First-principles data

[HSE06 ΔSCF on r2SCAN+rVV10 geometries] α-quartz SiO2(0001) with a geminal silanol surface concentration of 9.7 × 10¹⁴ cm⁻², C atom (in C12H33N4Zr; bonded to 3 H and N; one of 4 alike) of reacted Zr(NEtMe)4 (turned into C12H33N4Zr (with H from the slab, on O)), surface coverage 0.70 nm⁻² (remark: not checked against measurements; other products may be lower): core-level C 1s binding-energy shift (relative to C bonded to 3 H and N in gaseous Zr(NEtMe)4) = -0.05 eV